Within PBEsol, a neutral vacancy on the gallium sublattice (V_Ga) (site 6 of 7) in Ga7P6Sb [R3m] (42 atoms/cell) (remark: doubtful) is found to have a net spin moment of the cell of 0.982 μB and a largest spin moment on one atom of 0.105 μB. La substituting for Hf (site 1 of 2) in HfSnS4 [P3m1] (1 in 6) was studied in vdW-DF2 (remark: doubtful), where its net spin moment of the cell equals 0.375 μB and its largest spin moment on one atom equals 0.066 μB. Within r2SCAN+rVV10, B substituting for C in PbCO2Cl [C2/m] (1 in 8) is found to have a net spin moment of the cell of 1 μB and a largest spin moment on one atom of 0.113 μB. An oxygen atom occupying a fluorine lattice site (O_F) in CuRhF6 [P-31c] (doped with 2.78% oxygen) was studied in AM05, where its net spin moment of the cell equals 12.99 μB and its largest spin moment on one atom equals 0.865 μB.